DFT results

crystal & system & method & remark & result \\
\hline
decomposition of surface-bound CH2C(O)CHC(CH)O to surface-bound CH2C(O)CHC(C)O and hydrogen adatom on Ru(0001) & - & rev-vdW-DF2 & not checked against measurements & reaction energy with each species adsorbed separately -0.20 eV \\
the gas-phase dissociative electron attachment e⁻ + MoH2F2 → MoHF2⁻ + H & - & r2SCAN-D4//ωB97X-D3(BJ) & not checked against measurements; a ground state's spin is unsure & thermodynamic energy threshold E_thr at 0 K 1.35 eV \\
a-Al2O3 with an OH site density of 7.2 sites/nm² & reaction [C6H5N]H* + Ru(EtCp)2 → [C6H5N]Ru(EtCp)* + EtCpH (Ru(EtCp)2 = bis(ethylcyclopentadienyl)ruthenium) at a full inhibitor layer of aniline (bound by aniline + OH* → C6H6N* + H2O; 4.5 per nm²), less one molecule per cell,, 1.11 nm² cell & r2SCAN+rVV10 & not checked against measurements; one patch of a glass that a learned potential made; the slab has a lower form & ΔE_r for forming the adsorbed products from the non-interacting reactants 2.28 eV; reaction energy including product desorption, relative to the separated reactants 2.22 eV \\
free-standing (101) slab of polar orthorhombic (Pca21) Hf0.5Zr0.5O2 with 10 cation layers & polar axis c, Hf and Zr in alternate planes, bare & r2SCAN+rVV10 & this method missed its lab check & percent change in the distance between cation planes 1 and 2 with respect to the bulk (counting from the positively polarized surface) -25.9 %; percent change in the distance between cation planes 2 and 3 with respect to the bulk (counting from the positively polarized surface) 13.3 %; percent change in the distance between cation planes 3 and 4 with respect to the bulk (counting from the positively polarized surface) -5.7 %; percent change in the distance between cation planes 4 and 5 with respect to the bulk (counting from the positively polarized surface) 1.9 %; percent change in the distance between cation planes 5 and 6 with respect to the bulk (counting from the positively polarized surface) 0.8 %; percent change in the distance between cation planes 6 and 7 with respect to the bulk (counting from the positively polarized surface) 0.2 % \\
a stack of WS2, MoS2 and WS2 (bottom to top) in AbA CaC AcA stacking & sites lettered from the bottom, anions in capitals, strained to a common lattice & r2SCAN+rVV10 & not checked against measurements & share of the CBM partial charge density in layer 2 from the bottom 100 %; share of the CBM partial charge density in layer 3 from the bottom 0.00 % \\
amorphous HfO2 with 6.7 OH per nm² & tricarbonyl(1,3-cyclohexadiene)ruthenium adsorbed, 1.19 nm² cell & transition-state theory on optB88-vdW//r2SCAN+rVV10 & not checked against measurements; one patch of a glass that a learned potential made & Arrhenius activation energy E_a,des for desorption of the intact molecule, T = 250 °C 1.03 eV; log10 of the rate coefficient for molecular desorption in s⁻¹ at 150 °C 5.6; log10 of the rate coefficient for molecular desorption in s⁻¹ at 250 °C 8.0; log10 of the rate coefficient for molecular desorption in s⁻¹ at 350 °C 9.5; log10 of the rate coefficient for molecular desorption in s⁻¹ at 450 °C 10.7 \\
amorphous Ga-Zn-O with Ga:Zn = 1:2 & Zn atom (bonded to 4 O; 3.41 Å from the defect) at an O vacancy (charge +2; the missing O was bonded to 2 Ga and 2 Zn; nearest metals Ga at 2.1 Å, Zn at 2.4 Å, Zn at 2.8 Å, Ga at 3.0 Å and Zn at 3.4 Å) & HSE06 on r2SCAN geometries & such values missed their lab check; a learned potential made the glass; includes a lasting rearrangement of the glass & ⁶⁷Zn C_Q 25.1 MHz \\
electron ionization of gaseous ZnO with loss of a neutral oxygen atom to leave Zn⁺ + 2e⁻ & - & B2GP-PLYP-D3(BJ)//ωB97X-D3(BJ) & not checked against measurements; the neutral has a lower form & thermodynamic energy threshold E_thr at 0 K 10.34 eV \\
(001) face of silicon (2×1 structure, rest of the surface covered with H) & band of the rock of SiH3 bonded to Ge (2 modes per cell) at the reacting site after the step Si2H6(g) → SiH3* + SiH3* (at neighbouring atoms of two dimers in one row (bare Si and bare Ge)), 2.4 nm² cell & PBEsol & not checked against measurements; the product may have lower forms & IR intensity per cell with the field normal to the surface 0.3 km/mol \\
Lu-substituted wurtzite Al0.67Sc0.33N (4.17% cation-site substitution) & stress-free, one quasi-random Al30Sc16Lu2N48 cell, single domain & r2SCAN & not checked against measurements & piezoelectric constant e33 2.51 C m⁻²; piezoelectric constant e31 -0.72 C m⁻²; piezoelectric constant e15 -0.22 C m⁻²; piezoelectric modulus e31,f of a laterally clamped film -2.38 C m⁻² \\
an adlayer of atomic H on Si-terminated TiSi(210) (axes b < c < a) & 0.97 nm² cell & optB88-vdW//rev-vdW-DF2 & not checked against measurements & E_form per adsorbate (mean, 14.4 nm⁻², H2(g) reference) -0.09 eV; E_form per adsorbate (mean, 16.4 nm⁻², H2(g) reference) -0.08 eV; E_form per adsorbate (mean, 20.5 nm⁻², H2(g) reference) -0.06 eV; E_form per adsorbate (mean, 23.6 nm⁻², H2(g) reference) -0.05 eV \\
formation of RhH2(acac) from Rh(acac) and H2 via gas-phase oxidative addition & acac: acetylacetonate & ωB97M-V//ωB97X-D3(BJ) & this method missed its lab check on activation energies; a ground state's spin is unsure; a lower saddle may exist & enthalpy change at 298 K from the separated reactants to the singlet activated complex of step 2 of 2 -51.0 kJ/mol \\
single P-for-Ni substitution (site depth 4.4 Å) in Ni-terminated δ-Ni2Si(100) & axes b < a < c & RPBE on rescaled rev-vdW-DF2 geometries & the same calculation in rev-vdW-DF2 missed its lab check on pure metals; the clean slab may be magnetic & substitutional formation energy E_f (μ_P from gaseous PH3 minus 3/2 H2, μ_Ni from ferromagnetic solid Ni) 2.31 eV \\
H2O2 adsorbed on β-Si3N4(0001) carrying 6.0 F atoms and 6.0 NH groups per square nanometre & coverage 0.67 per nm², intact & ωB97M-V//r2SCAN+rVV10 & not checked against measurements & adsorption energy (negative if bound) -0.55 eV \\
bare InAs(110) & reaction HfCl4 → HfCl3* + Cl* (dissociative adsorption), 1.57 nm² cell & r2SCAN+rVV10 & - & TS distance between the Hf and As atoms that become bonded 2.57 angstrom; TS distance between the Cl and In atoms that become bonded 2.42 angstrom; TS bond length of the Hf–Cl bond that is cleaved 3.73 angstrom; lower bound on ν_imag at the transition state 43 cm⁻¹ \\
pristine Ir(111) & C atom (in C14H17Ru; bonded to H and 2 C, and to Ir of the surface; one of 2 alike) of reacted Ru(EtCp)2 (split into C14H17Ru (on Ir) and H (on Ir)), coverage 0.98 per nm² & RPBE ΔSCF on r2SCAN+rVV10 geometries & not checked against measurements; other products may be lower & C 1s core-level shift (CLS), vacuum-aligned by adding the adsorbate-free surface's work function, referenced to C bonded to H, 2 C and Ru in an isolated Ru(EtCp)2 molecule (heavy-neighbour distances 1.43, 1.43 and 2.18 Å) -0.32 eV \\